| compound | space group | functional | K0 [GPa] |
|---|---|---|---|
| CoAgNi4Ga2 | I4/mmm | SevenNet-0 (machine-learned potential) | 177 |
| CoSnPb | Ima2 | PET-OMat-S (machine-learned potential) | 74 |